According to PBEsol on HSE06 geometries, the Ga-Cd pair (Ga_i–Cd_Ga) in gallium nitride (q = +1, S = 1/2, approximate Cs symmetry) (remark: this charge is never the stable one) has a spin population summed over all Cd atoms of 0.02 electrons, a spin population summed over all Ga atoms of 0.39 electrons and a spin population summed over all N atoms of 0.59 electrons.
According to HSE06, the O-Cd pair (O_P–Cd_Ga) in gallium phosphide (charge state -1, total spin 1/2, approximate point group C3v) (remark: this charge is never the stable one; probably depends on the cell's size) has a spin population summed over all Cd atoms of 0.06 electrons, a spin population summed over all Ga atoms of 0.51 electrons, a spin population summed over all O atoms of 0.09 electrons and a spin population summed over all P atoms of 0.34 electrons.
At the DD-PBE0 on HSE06 geometries level, a Cd dopant on a Ge site in rutile germanium dioxide (0 charge state, total spin 1, close to D2h) shows a spin population summed over all Cd atoms of 0.32 electrons, a spin population summed over all Ge atoms of -0.03 electrons and a spin population summed over all O atoms of 1.70 electrons.